At the r2SCAN+rVV10 level, Ag(110) [Fm-3m] on Cu2CdSiS4(010) [Pmn2_1] shows a shortest nearest-neighbour distance across the interface of 2.57 Å and a potential step due to the interface dipole of -0.379 eV.

According to r2SCAN+rVV10, CuGaS2(110) [I-42d] on LaSb5O12(10-14) [R-3m] has a shortest nearest-neighbour distance across the interface of 1.77 Å.

At the r2SCAN+rVV10 level, P6/mmm ThIr5(10-10) on P-3m1 SrMg2As2(10-11) shows a shortest nearest-neighbour distance across the interface of 2.48 Å and a potential step due to the interface dipole of 0.983 eV.

At the r2SCAN+rVV10 level, Ca3WO6(10-1) [P2_1/c] on SnO2(100) [P4_2/mnm] shows a shortest nearest-neighbour distance across the interface of 1.99 Å.